Simulation summary

## tetragonal NaNbO3 (space group P4/mbm)
an optimally tuned hybrid (PBE-based) results
tuned short-range Fock exchange fraction α: 22.5 %
spread of the Wannier function used for tuning: 1.16 Å²

## chalcopyrite ZnSnP2
an optimally tuned hybrid (PBE-based) results
tuned short-range Fock exchange fraction α: 21.5 %
spread of the Wannier function used for tuning: 3.05 Å²